Computed values

| Crystal | Method | Remark | Migration barrier of the pair of substitutional Cu and a vacancy on Al sites (along [1-10]) [eV] | Migration barrier of the pair of substitutional Cu and a vacancy on Al sites (along [11-4]) [eV] | Migration barrier of the Cu interstitial or interstitialcy (along [1-10]) [eV] | Migration barrier of the Cu interstitial or interstitialcy (along [11-4]) [eV] |
|---|---|---|---|---|---|---|
| diffusion of Cu along the Σ9 (221)[1$\bar{1}$0] symmetric tilt grain boundary of fcc Al | RPBE | the same calculation in r2SCAN missed its lab check | 0.46 | 0.79 | 0.44 | 0.92 |